DFT results

We ran r²SCAN on MnSiTe3 [P-31m] and found that its cell volume per atom is 29.8 A^3/atom.
We ran HSE06 on K2 Pd1 S12 Si5 [P4/n, #85] and found that its theoretical E_gap is 2.65 eV.
We ran r2SCAN+DMFT at 600 K with a fixed double counting on C15 HfCo2 [Fd-3m, #227] (double counting: fixed, kelvin: 600) and found that its magnetic-ion PDOS normalized to the total DOS at the poorer DMFT gap edge (0 when the gap is absent or determined by a wide band) is 0.00 %.
When TaCoSi [F-43m] is calculated with r2SCANh, the net magnetic moment μ is 0.00 Bohr magnetons per atom.
We ran PBEsol on Hg3 N4 Nb3 Ta6 [P-31m, #162] and found that its density ρ is 14.21 g/cm^3, its formation energy with respect to competing phases is 40 meV per atom and its DOS at the Fermi level is 0.39 per eV per atom.
When a double perovskite calcium orthotellurate(10-2) slab is calculated with r²SCAN, the surface energy γ is 1.25 J/m².
When Co1 Ni2 Pt1 Si8 [P4/mmm, #123] is calculated with r²SCAN, the ΔE_f is -0.39 eV/atom.
When K1 N8 Sr3 [P4/mmm, #123] is calculated with r2SCAN+rVV10, the shear modulus G is 32 GPa and the Young's modulus is 81 GPa.